Relaxed structures from a DFT study of interstitial O near the interface of Al2O3 on cation-terminated In0.5Ga0.5As(001)

They can include metastable forms and reference structures, such as a clean host or a free molecule. Learned potentials proposed many of the starting structures, and made any amorphous part.

A periodic cell (Al58As48Ga28H2In28O99, charge -2), relaxed in r2SCAN:
263
Lattice="11.849 0 0 0 11.7451 0 0.4268 0.5867 31.418" pbc="T T T"
In 6.533 5.728 0.013
O 7.824 10.629 0.019
In 0.601 0.145 0.132
Ga 2.716 3.346 0.228
In 11.35 6.667 0.161
In 6.126 0.012 0.552
Ga 8.916 9.377 0.741
Ga 2.965 9.166 0.899
As 4.399 4.804 1.515
As 7.658 1.842 1.618
As 10.248 4.744 1.598
As 1.508 7.478 1.783
As 7.542 7.542 1.753
As 10.543 10.811 1.832
As 1.747 1.733 1.876
As 4.422 10.622 2.122
In 5.948 3.304 3.042
In 0.043 3.278 3.083
Ga 9.036 0.413 3.184
Ga 3.073 6.115 3.168
Ga 8.898 6.112 3.202
In 6.013 8.963 3.349
In 0.069 9.142 3.269
Ga 3.013 0.37 3.452
As 1.682 4.668 4.635
As 7.659 10.586 4.627
As 4.489 1.847 4.723
As 10.319 1.88 4.695
As 7.534 4.671 4.673
As 10.302 7.606 4.663
As 4.311 7.597 4.754
As 1.655 10.563 4.799
In 6.053 0.285 6.133
In 0.097 6.169 6.114
Ga 8.972 9.111 6.123
In 11.879 0.346 6.16
Ga 3.046 3.253 6.15
Ga 8.928 3.267 6.167
In 5.981 6.154 6.168
Ga 3.015 9.11 6.233
As 1.674 1.786 7.619
As 7.6 1.772 7.647
As 4.386 4.699 7.647
As 10.324 4.725 7.614
As 7.587 7.665 7.607
As 4.419 10.599 7.63
As 10.307 10.58 7.62
As 1.641 7.636 7.662
Ga 3.035 0.316 9.088
Ga 8.959 0.295 9.1
In 5.99 3.238 9.115
In 11.91 3.241 9.093
Ga 3.028 6.168 9.092
Ga 8.966 6.202 9.072
In 5.994 9.119 9.104
In 11.885 9.121 9.118
As 7.603 4.741 10.549
As 10.332 1.75 10.569
As 4.387 1.777 10.582
As 1.649 4.73 10.554
As 4.409 7.61 10.551
As 10.304 7.635 10.596
As 1.649 10.605 10.555
As 7.589 10.586 10.573
In 6.03 0.345 12.05
Ga 3.008 3.271 12.012
Ga 8.974 3.261 11.996
Ga 3.001 9.073 11.955
In 11.92 0.306 12.095
In 6.035 6.199 12.076
In 11.929 6.177 12.077
Ga 8.916 9.098 12.054
As 4.379 10.533 13.356
As 1.632 1.882 13.515
As 7.612 1.868 13.499
As 4.398 4.714 13.487
As 10.327 4.681 13.511
As 1.67 7.678 13.52
As 10.294 10.532 13.501
As 7.593 7.653 13.605
Ga 3.034 0.277 14.747
Ga 8.968 0.343 14.905
Ga 3.059 6.188 14.949
In 5.944 3.26 15.022
Ga 9.038 6.141 15.041
In 11.774 8.977 15.039
In 5.914 9.19 14.978
In 11.891 3.313 15.125
As 1.561 10.684 16.163
As 4.497 1.478 16.282
As 7.532 10.731 16.331
As 10.357 1.66 16.478
As 7.624 4.653 16.51
As 1.753 4.796 16.5
As 4.391 7.654 16.499
As 10.472 7.35 16.641
Ga 9.058 9.17 17.441
Ga 2.984 2.864 17.533
Ga 2.729 9.127 17.586
In 6.485 6.626 17.795
Ga 8.89 2.941 17.944
In 12.072 12.034 17.981
In 6.191 0.428 18.17
O 1.559 2.006 18.436
O 7.608 8.301 18.441
O 10.102 10.391 18.378
O 1.262 8.404 18.538
In 0.992 6.297 18.593
O 7.927 1.532 18.843
O 4.139 3.502 18.833
H 9.642 3.783 19.007
O 2.96 10.154 19.107
O 4.599 0.891 19.553
O 5.74 5.943 19.624
O 2.96 6.253 19.593
O 5.845 10.319 19.609
Al 4.222 5.015 19.69
O 0.74 4.445 19.808
Al 7.118 9.143 19.926
Al 1.233 2.768 19.985
Al 1.296 9.591 19.966
Al 4.209 10.978 20.029
O 0.56 11.343 19.985
Al 10.104 10.357 20.111
Al 8.217 1.411 20.605
Al 4.474 2.432 20.559
O 11.393 9.265 20.658
O 8.667 9.507 20.739
O 11.64 2.142 20.804
O 0.377 6.82 20.763
O 6.44 2.436 20.911
O 9.777 11.995 20.87
O 2.601 2.785 21.061
O 4.508 4.204 21.221
Al 2.721 7.006 21.187
O 6.84 7.955 21.204
Al 5.919 6.462 21.322
O 2.187 8.69 21.296
O 8.868 2.921 21.427
Al 0.57 5.216 21.364
Al 11.827 0.463 21.536
O 3.41 10.894 21.572
Al 11.297 7.938 21.762
O 7.52 12.033 21.816
Al 10.553 3.002 21.946
Al 7.263 3.608 21.989
O 4.338 6.852 21.954
O 4.483 1.469 22.202
O 10.941 4.71 22.151
O 2.136 5.579 22.166
O 9.724 7.178 22.185
O 6.906 5.321 22.277
Al 8.301 8.352 22.266
Al 3.109 3.962 22.428
O 1.46 0.75 22.514
Al 6.174 1.235 22.519
Al 2.977 9.576 22.713
Al 9.084 11.406 22.696
O 10.973 11.14 22.78
Al 3.243 12.146 22.946
O 11.112 2.172 23.349
O 6.944 2.646 23.405
Al 10.184 5.849 23.381
O 11.712 8.326 23.411
O 8.62 9.788 23.367
O 1.594 3.618 23.553
O 4.196 4.597 23.702
O 7.558 7.579 23.732
O 3.06 8.058 23.69
Al 1.153 1.906 23.849
Al 3.734 6.399 23.76
Al 11.755 10.025 23.877
O 1.66 10.135 23.944
O 4.045 10.656 23.861
O 9.016 0.879 24.029
Al 7.193 5.899 24.009
O 8.856 5.005 24.118
O 6.268 12.139 24.165
O 2.912 1.399 24.423
O 11.632 6.01 24.389
Al 7.497 1.521 24.657
Al 1.155 4.932 24.705
O 5.266 6.639 24.673
Al 8.163 8.902 24.911
Al 10.397 1.614 25.008
Al 5.345 10.911 25.019
Al 2.37 8.915 25.068
O 2.593 5.821 25.196
O 6.266 9.41 25.153
O 12.161 1.375 25.307
Al 5.033 4.662 25.274
O 6.792 4.739 25.284
O 9.46 7.528 25.336
Al 11.392 7.741 25.369
O 10.919 9.678 25.354
Al 8.491 4.061 25.709
O 10.231 3.302 25.835
Al 5.341 8.052 25.78
Al 3.797 1.519 25.941
O 4.685 3.065 26.035
O 7.854 2.39 26.09
O 1.194 8.247 26.133
O 3.7 8.677 26.231
O 1.053 4.197 26.329
O 4.805 11.862 26.423
O 9.806 0.531 26.461
O 8.495 9.678 26.524
Al 10.182 10.508 26.723
Al 0.848 1.014 26.901
O 4.486 5.385 26.923
O 11.111 6.623 26.915
Al 9.363 6.725 26.917
Al 2.604 5.052 27.02
O 2.485 1.507 27.137
Al 11.423 3.621 27.131
O 6.462 7.496 27.051
O 0.442 11.139 27.102
O 8.678 5.124 27.163
Al 8.545 1.383 27.566
Al 2.579 8.049 27.6
Al 4.872 3.653 27.793
O 11.661 2.052 27.948
O 1.879 6.418 27.935
Al 7.503 8.945 27.89
O 7.218 12.016 27.854
Al 5.526 6.369 28.139
O 10.736 9.59 28.23
O 3.119 3.802 28.264
Al 12.037 6.259 28.329
O 8.799 7.555 28.317
Al 5.461 11.971 28.324
O 5.889 9.763 28.359
O 4.935 2.035 28.464
O 8.743 2.87 28.549
O 6.226 4.684 28.516
O 4.103 7.531 28.496
Al 0.399 10.361 28.614
Al 7.991 4.394 28.693
O 11.744 4.537 28.68
Al 3.136 1.897 28.778
O 1.945 9.415 28.756
O 3.654 11.824 29.039
O 9.354 12.26 29.092
Al 10.831 1.314 29.365
Al 5.164 8.594 29.423
Al 9.842 8.573 29.366
O 8.318 9.639 29.35
O 11.372 7.251 29.571
Al 7.895 11.339 29.57
O 6.203 7.18 29.733
Al 3.017 10.435 29.779
O 11.939 11.697 29.793
O 1.785 2.144 29.96
Al 0.714 3.583 29.989
O 6.229 11.904 30.047
O 8.342 4.89 30.426
O 10.994 2.706 30.592
O 4.187 9.369 30.631
H 4.207 3.255 30.731
O 1.55 4.676 31.068
O 10.316 8.815 31.099
O 2.216 10.798 31.309
Ga 9.518 3.732 31.402

A periodic cell (Al58As48Ga28H2In28O99, charge -2), relaxed in r2SCAN:
263
Lattice="11.849 0 0 0 11.7451 0 0.4268 0.5867 31.418" pbc="T T T"
Ga 9.101 3.148 0.035
O 7.86 10.672 0
In 0.576 0.194 0.103
In 6.552 5.674 0.084
Ga 2.659 3.418 0.206
In 11.416 6.621 0.155
In 6.168 0.035 0.574
Ga 8.955 9.394 0.692
Ga 2.948 9.208 0.917
As 4.4 4.789 1.556
As 10.266 4.752 1.623
As 7.68 1.853 1.669
As 7.584 7.556 1.736
As 1.754 1.764 1.85
As 1.533 7.484 1.795
As 10.557 10.832 1.824
As 4.446 10.639 2.124
In 0.061 3.282 3.105
In 5.955 3.307 3.087
Ga 9.063 0.415 3.206
Ga 3.104 6.129 3.193
Ga 8.92 6.136 3.216
In 6.043 8.967 3.335
In 0.08 9.156 3.259
Ga 3.034 0.398 3.436
As 1.707 4.673 4.649
As 7.684 10.583 4.633
As 4.501 1.845 4.749
As 10.348 1.877 4.715
As 7.561 4.684 4.688
As 10.33 7.619 4.674
As 4.35 7.609 4.762
As 1.68 10.576 4.785
In 6.079 0.277 6.143
In 0.122 6.173 6.122
Ga 8.995 9.115 6.138
In 11.912 0.343 6.174
Ga 3.066 3.26 6.172
Ga 8.955 3.27 6.176
In 6.005 6.159 6.188
Ga 3.045 9.122 6.225
As 1.703 1.784 7.638
As 10.355 4.723 7.621
As 7.615 7.665 7.623
As 4.449 10.59 7.639
As 10.338 10.578 7.633
As 7.631 1.766 7.651
As 4.415 4.7 7.668
As 1.681 7.635 7.656
Ga 3.071 0.308 9.095
Ga 8.99 0.293 9.114
In 6.026 3.229 9.125
In 11.94 3.242 9.109
Ga 3.054 6.171 9.111
Ga 8.995 6.194 9.077
In 6.019 9.111 9.125
In 11.922 9.106 9.113
As 4.428 1.759 10.586
As 10.364 1.751 10.584
As 1.677 4.73 10.578
As 7.639 4.735 10.556
As 4.434 7.604 10.58
As 10.355 7.611 10.591
As 1.685 10.584 10.55
As 7.628 10.571 10.588
Ga 3.049 3.254 12.011
Ga 9.011 3.269 12.016
Ga 3.024 9.072 11.984
Ga 8.973 9.066 12.041
In 6.064 0.326 12.067
In 11.957 0.281 12.08
In 6.057 6.171 12.089
In 11.947 6.162 12.116
As 4.418 10.514 13.385
As 1.675 1.841 13.492
As 7.655 1.86 13.494
As 4.431 4.674 13.499
As 10.334 10.511 13.494
As 10.374 4.652 13.577
As 7.663 7.613 13.583
As 1.694 7.664 13.556
Ga 3.09 0.291 14.762
Ga 9.019 0.331 14.886
In 6.013 9.151 14.948
In 6.001 3.233 15.039
Ga 3.079 6.142 14.962
In 11.96 3.223 15.146
Ga 9.012 6.084 15.083
In 11.829 9.013 15.064
As 1.64 10.7 16.208
As 4.516 1.507 16.33
As 7.468 10.848 16.282
As 4.551 7.53 16.408
As 10.408 1.573 16.522
As 1.806 4.714 16.508
As 7.651 4.582 16.576
As 10.392 7.456 16.655
Ga 2.928 9.015 17.386
Ga 8.785 9.167 17.41
Ga 3.139 2.937 17.696
Ga 8.892 2.822 18.01
In 6.421 6.428 17.977
In 0.483 0.455 18.06
O 1.542 7.968 18.111
O 7.318 8.267 18.192
In 6.034 0.457 18.325
In 0.477 6.17 18.302
O 1.677 2.102 18.576
O 7.858 1.502 18.908
O 4.416 3.323 18.992
H 9.679 3.705 19.016
O 2.836 9.979 19.046
O 8.801 10.174 19.051
O 3.53 5.986 19.524
O 4.257 0.715 19.58
Al 1.388 8.961 19.553
Al 7.206 9.357 19.605
O 5.721 10.338 19.58
O 0.83 4.565 19.721
O 11.52 9.257 19.773
Al 4.724 4.799 19.899
O 6.203 5.796 19.95
O 11.764 11.68 19.98
Al 1.223 2.899 20.084
Al 10.246 10.611 20.102
Al 3.996 10.801 20.156
O 11.712 6.829 20.379
Al 8.068 1.413 20.73
Al 4.366 2.168 20.676
O 11.541 2.424 20.797
O 6.302 2.11 20.926
O 2.229 8.199 20.902
O 7.257 8.244 20.935
Al 3.208 6.78 20.996
O 9.642 0.434 21.065
O 2.642 2.886 21.123
Al 0.543 5.456 21.193
Al 10.979 8.233 21.245
O 9.637 9.487 21.356
O 8.63 3.003 21.486
O 4.795 3.923 21.458
Al 11.537 0.785 21.697
Al 6.379 6.771 21.675
O 3.105 10.503 21.702
O 7.409 11.827 21.849
Al 10.355 3.194 21.91
Al 6.77 3.593 21.983
O 2.18 5.629 21.959
O 4.608 6.901 22.048
O 4.337 0.999 22.194
O 11.057 4.82 22.181
Al 8.452 8.505 22.324
O 7.025 5.266 22.45
O 9.846 7.299 22.416
Al 2.097 9.156 22.426
O 1.352 0.825 22.453
Al 3.121 4.05 22.468
O 12.131 8.84 22.471
Al 6.037 0.979 22.568
Al 9.001 11.409 22.751
O 10.849 11.324 23.001
Al 2.996 11.79 23.099
O 11.031 2.199 23.204
O 7.223 7.543 23.208
O 6.591 2.549 23.391
Al 10.367 5.94 23.384
O 1.61 3.72 23.578
O 2.887 8.114 23.645
O 8.514 9.836 23.584
O 4.149 4.761 23.738
Al 11.707 10.031 23.728
Al 1.185 1.988 23.796
Al 3.799 6.579 23.813
O 1.589 10.308 23.916
O 8.875 1.021 23.966
Al 7.535 6.046 24.117
O 9.123 5.081 24.24
O 3.895 10.636 24.348
O 6.25 12.03 24.267
O 2.854 1.387 24.409
O 11.814 6.369 24.37
Al 7.358 1.589 24.642
Al 1.206 5.054 24.688
O 5.223 6.733 24.846
Al 10.348 1.596 24.879
Al 2.737 9.34 24.988
Al 8.013 9.048 25.077
O 12.128 1.469 25.225
O 6.89 4.802 25.249
O 10.951 9.322 25.188
Al 5.113 4.792 25.256
O 2.593 5.934 25.261
O 6.285 9.431 25.35
Al 5.341 10.935 25.264
O 8.461 7.314 25.362
Al 11.823 7.781 25.605
Al 8.535 4.058 25.724
O 10.21 3.244 25.801
Al 3.767 1.588 25.911
O 4.666 3.149 25.999
Al 5.398 8.048 25.981
O 7.814 2.408 26.086
O 1.474 8.517 26.116
O 0.962 4.332 26.288
O 3.844 8.795 26.32
O 9.803 12.195 26.317
O 8.624 9.644 26.636
O 4.819 12.013 26.562
Al 10.305 10.45 26.669
Al 0.798 1.026 26.803
Al 9.144 6.755 26.901
O 10.967 6.829 26.851
Al 2.584 5.157 27
O 4.499 5.433 26.978
O 12.167 11.137 26.984
O 2.437 1.507 27.117
Al 11.392 3.608 27.073
O 8.748 5.073 27.223
O 6.475 7.481 27.252
Al 8.564 1.333 27.481
Al 2.633 8.155 27.569
Al 4.831 3.731 27.759
O 7.205 12.017 27.838
O 11.649 2.055 27.889
O 1.78 6.54 27.854
Al 7.557 8.914 28.029
O 3.042 3.859 28.201
O 10.842 9.511 28.194
Al 11.946 6.29 28.263
Al 5.511 6.352 28.262
O 8.807 7.531 28.407
Al 5.466 12.169 28.38
O 4.889 2.163 28.507
O 8.774 2.796 28.532
O 6.242 4.669 28.535
O 5.988 9.719 28.506
O 11.686 4.566 28.611
O 4.066 7.542 28.557
Al 0.429 10.417 28.567
Al 8.003 4.32 28.713
O 1.991 9.538 28.727
Al 3.081 1.972 28.756
O 9.402 12.19 28.979
O 3.666 11.934 29.103
Al 10.8 1.359 29.31
Al 9.926 8.556 29.387
O 8.43 9.655 29.417
Al 5.151 8.579 29.499
Al 7.915 11.35 29.545
O 11.339 7.204 29.58
O 11.971 11.763 29.715
Al 3.038 10.52 29.802
O 6.114 7.125 29.872
O 1.751 2.23 29.95
Al 0.667 3.651 29.956
O 6.287 12.037 30.045
O 8.335 4.829 30.451
O 10.974 2.733 30.562
H 4.148 3.414 30.658
O 4.179 9.43 30.657
O 1.486 4.764 31.038
O 10.427 8.842 31.111
O 2.204 10.848 31.326

A periodic cell (Al58As48Ga28H2In28O99, charge -2), relaxed in r2SCAN:
263
Lattice="11.849 0 0 0 11.7451 0 0.4268 0.5867 31.418" pbc="T T T"
In 0.374 0.122 0.021
In 6.498 5.538 0.048
O 7.593 10.401 0.032
Ga 9.065 3.103 0.113
Ga 2.574 3.293 0.208
In 11.509 6.488 0.277
In 6.1 0.087 0.407
Ga 8.872 9.201 0.637
Ga 2.901 9.244 0.869
As 4.337 4.695 1.523
As 7.623 1.787 1.666
As 10.242 4.678 1.675
As 7.517 7.415 1.717
As 1.638 1.644 1.803
As 1.575 7.486 1.812
As 10.421 10.734 1.768
As 4.427 10.674 2.029
In 0.041 3.201 3.126
In 5.899 3.248 3.083
Ga 9.007 0.334 3.201
Ga 3.113 6.093 3.182
Ga 8.877 6.065 3.231
In 6.009 8.955 3.235
In 11.866 9.127 3.222
Ga 2.979 0.354 3.393
As 1.69 4.638 4.621
As 10.297 7.571 4.649
As 7.631 10.524 4.614
As 4.442 1.791 4.728
As 10.302 1.807 4.7
As 7.518 4.615 4.683
As 4.353 7.596 4.717
As 1.643 10.528 4.747
In 6.038 0.235 6.122
In 0.101 6.135 6.099
Ga 8.967 9.07 6.118
In 11.893 0.3 6.159
Ga 3.039 3.229 6.158
Ga 8.926 3.213 6.169
In 5.989 6.137 6.162
Ga 3.018 9.081 6.191
As 7.597 1.719 7.633
As 1.679 1.753 7.618
As 4.397 4.676 7.637
As 10.336 4.68 7.593
As 1.661 7.602 7.629
As 7.602 7.625 7.607
As 4.42 10.547 7.617
As 10.315 10.539 7.608
Ga 3.056 0.281 9.076
Ga 8.975 0.26 9.095
In 6.008 3.207 9.102
In 11.926 3.218 9.097
Ga 3.044 6.146 9.087
Ga 8.991 6.159 9.06
In 6.009 9.081 9.106
In 11.914 9.085 9.094
As 7.631 4.702 10.531
As 1.679 10.564 10.533
As 4.411 1.741 10.564
As 10.35 1.724 10.563
As 1.674 4.708 10.554
As 4.427 7.574 10.558
As 10.354 7.584 10.565
As 7.622 10.541 10.565
In 6.06 0.307 12.034
Ga 3.046 3.245 12.004
Ga 9.001 3.243 12.004
Ga 3.027 9.05 11.966
Ga 8.986 9.05 12.023
In 11.97 0.284 12.064
In 6.061 6.147 12.067
In 11.966 6.157 12.096
As 4.403 10.516 13.359
As 7.647 1.824 13.477
As 1.665 1.858 13.499
As 4.447 4.653 13.494
As 10.363 4.667 13.534
As 7.668 7.596 13.544
As 1.706 7.656 13.548
As 10.385 10.483 13.461
Ga 3.089 0.297 14.759
Ga 9.039 0.279 14.829
Ga 3.11 6.146 14.948
In 6.034 9.159 14.885
In 5.99 3.182 15.046
In 11.917 3.262 15.129
Ga 9.085 6.146 15.078
In 11.844 8.989 15.094
As 1.686 10.686 16.223
As 7.55 10.762 16.245
As 4.534 1.434 16.357
As 4.563 7.576 16.388
As 10.388 1.579 16.466
As 7.714 4.529 16.502
As 1.835 4.704 16.502
As 10.509 7.397 16.684
Ga 8.87 9.058 17.38
Ga 3.077 9.139 17.497
Ga 3.094 2.863 17.656
In 6.474 6.389 17.792
In 0.46 0.499 17.969
Ga 8.9 2.782 18.017
O 1.638 8.149 18.218
O 7.55 8.053 18.302
In 6.174 12.04 18.262
O 1.651 2.1 18.642
In 1.216 6.156 18.614
O 7.922 1.439 18.919
O 4.281 3.404 18.954
H 9.656 3.669 19.04
O 8.888 10.091 19.01
O 3.072 10.079 19.133
O 5.918 10.19 19.307
O 3.228 6.123 19.607
Al 7.345 9.225 19.64
O 4.639 0.7 19.711
Al 1.54 9.186 19.662
Al 4.477 4.901 19.825
O 5.955 5.903 19.774
O 11.649 9.369 19.893
O 11.659 11.802 19.877
O 0.938 4.521 19.978
Al 10.257 10.605 20.067
Al 1.214 2.816 20.206
Al 4.325 10.736 20.379
O 11.959 6.933 20.527
Al 4.672 2.269 20.657
O 6.464 2.604 20.739
Al 8.016 1.554 20.752
O 11.455 2.496 20.877
O 2.376 8.455 21.029
O 9.592 0.481 21.074
O 7.301 8.159 21.104
Al 3.096 6.912 21.177
O 2.612 2.578 21.32
O 4.525 4.064 21.361
Al 0.511 5.493 21.377
Al 6.219 6.743 21.354
Al 11.129 8.348 21.352
O 9.648 9.542 21.366
Al 11.386 0.798 21.589
O 8.673 3.103 21.641
O 2.787 10.948 21.646
O 5.221 10.286 21.854
O 7.385 12.061 21.915
Al 10.373 3.314 22.038
Al 6.975 3.724 22
O 4.602 6.88 22.029
O 2.161 5.688 22.111
O 4.576 1.237 22.218
O 10.959 4.952 22.292
Al 2.837 0.831 22.44
O 6.934 5.478 22.389
Al 8.541 8.562 22.444
O 1.07 0.975 22.464
Al 3.055 4.053 22.477
O 9.954 7.417 22.45
Al 2.217 9.456 22.53
O 0.387 9.079 22.566
Al 5.794 11.717 22.574
Al 9.022 11.492 22.746
O 10.849 11.426 23.023
O 10.98 2.423 23.391
O 6.475 2.969 23.54
Al 10.231 6.081 23.537
O 1.541 3.796 23.598
O 2.951 8.125 23.623
O 8.533 9.994 23.622
O 4.18 4.696 23.736
Al 0.959 2.102 23.839
O 7.687 7.727 23.813
Al 11.833 10.246 23.848
O 8.86 1.141 23.899
Al 3.884 6.529 23.908
Al 7.136 6.1 24.132
O 2.774 1.453 24.21
O 1.765 10.299 24.2
O 8.894 5.209 24.272
O 6.193 12.057 24.333
Al 7.306 1.678 24.403
O 11.739 6.412 24.448
Al 5.402 3.893 24.677
Al 1.17 5.166 24.712
O 5.42 6.942 24.657
Al 10.269 1.676 24.93
Al 2.414 8.923 25.104
Al 8.211 8.969 25.082
O 2.628 5.989 25.231
O 10.995 9.561 25.249
O 12.05 1.431 25.278
O 6.751 4.819 25.327
O 6.39 9.549 25.47
O 9.482 7.556 25.576
Al 8.474 4.102 25.682
Al 11.419 7.794 25.731
Al 3.593 1.43 25.784
O 10.173 3.329 25.826
O 7.763 2.426 25.941
O 4.642 2.923 25.922
Al 5.425 8.154 25.916
Al 6.021 11.21 25.872
O 3.751 8.724 26.236
O 0.996 4.36 26.288
O 1.256 8.318 26.263
O 9.702 12.211 26.275
O 4.504 11.816 26.491
O 8.622 9.665 26.736
Al 10.29 10.483 26.72
Al 0.683 1.04 26.876
Al 2.661 5.188 26.963
O 11.167 6.542 27.045
Al 9.41 6.576 27.036
O 2.345 1.481 27.071
Al 11.403 3.66 27.067
O 4.46 5.501 27.081
O 12.048 11.172 27.097
O 8.711 4.99 27.243
O 6.566 7.529 27.185
O 6.849 12.041 27.223
Al 8.385 1.23 27.32
Al 4.823 3.788 27.632
Al 2.628 8.145 27.646
O 11.495 2.064 27.896
O 1.966 6.487 28.009
O 3.021 3.809 28.097
Al 7.776 8.725 28.094
Al 5.563 6.367 28.189
O 10.895 9.35 28.193
Al 5.351 0.55 28.334
O 4.859 2.228 28.438
Al 12.16 6.171 28.415
O 8.771 2.612 28.504
O 6.277 4.628 28.478
O 8.941 7.352 28.492
O 4.194 7.757 28.508
Al 12.196 10.405 28.642
Al 3.028 2.042 28.679
Al 7.993 4.188 28.705
O 11.715 4.483 28.668
O 1.967 9.579 28.722
O 6.393 9.748 28.778
O 9.073 11.969 28.804
O 3.686 11.975 29.101
Al 10.385 1.383 29.185
Al 10.116 8.37 29.472
Al 5.285 8.623 29.554
O 8.653 9.416 29.577
Al 7.795 10.959 29.636
O 11.513 7.11 29.692
O 11.645 11.76 29.714
O 6.156 7.089 29.833
Al 3.042 10.543 29.762
O 6.424 12.16 29.797
O 1.686 2.145 29.89
Al 0.554 3.507 29.987
O 8.303 4.69 30.441
O 10.815 2.644 30.555
H 4.06 3.331 30.629
O 4.234 9.513 30.627
O 1.388 4.637 31.062
O 10.546 8.71 31.219
O 2.135 10.843 31.244
